{"compound": "Pu2BiRb3Se6", "space_group": "C2/m, #12", "method": "r2SCAN+rVV10", "n-type DOS effective mass [m_0]": 18, "effective DOS N_c (T = 300 K) [cm⁻³]": 1.8e+21, "spacing of the two lowest conduction bands in the spin channel of the CBM [eV]": 0.00, "m_dh* [m_0]": 19, "300 K effective density of valence-band states N_V [cm⁻³]": 2.1e+21, "energy separation to the next valence band of the same spin [eV]": 0.00}
{"compound": "C15H15Cl5Cu5N3S3", "space_group": "Cm, #8", "method": "r2SCAN+rVV10", "n-type DOS effective mass [m_0]": 4.1, "effective DOS N_c (T = 300 K) [cm⁻³]": 2.1e+20, "spacing of the two lowest CBs [eV]": 0.14, "effective mass of holes [m_0]": 4.2, "m_dh* [m_0]": 5.7, "300 K effective density of valence-band states N_V [cm⁻³]": 3.5e+20}
{"compound": "Ca3SrBa2Te6", "space_group": "C2/m, #12", "method": "r2SCAN+rVV10", "n-type DOS effective mass [m_0]": 0.80, "effective DOS N_c (T = 300 K) [cm⁻³]": 1.8e+19, "spacing of the two lowest CBs [eV]": 0.46, "effective mass of holes [m_0]": 0.61, "m_dh* [m_0]": 0.66, "300 K effective density of valence-band states N_V [cm⁻³]": 1.3e+19}
{"compound": "Na4PbSi2S6", "space_group": "C2", "method": "r²SCAN", "n-type DOS effective mass [m_0]": 1.5, "effective DOS N_c (T = 300 K) [cm⁻³]": 4.5e+19, "spacing of the two lowest CBs [eV]": 0.47, "effective mass of holes [m_0]": 1.1, "m_dh* [m_0]": 1.8, "300 K effective density of valence-band states N_V [cm⁻³]": 6e+19}